Calculated properties

PBEsol on HSE06 geometries predicts that the Ti_Mg–V_Mg center in B1 magnesium oxide (charge +2, spin 1, about C2v symmetry) (remark: HSE06, which gave the structure, may spread the hole too far) has a N↑ − N↓ summed over all Mg atoms of -0.02 electrons, a N↑ − N↓ summed over all O atoms of 2.03 electrons and a N↑ − N↓ summed over all Ti atoms of 0.00 electrons.
HSE06 gives the Mg_Si–Na_i center in α-quartz silica (charge 0, spin 1/2, about C1 symmetry) a N↑ − N↓ summed over all Mg atoms of -0.01 electrons, a N↑ − N↓ summed over all Na atoms of 0.00 electrons, a N↑ − N↓ summed over all O atoms of 1.01 electrons and a N↑ − N↓ summed over all Si atoms of 0.00 electrons.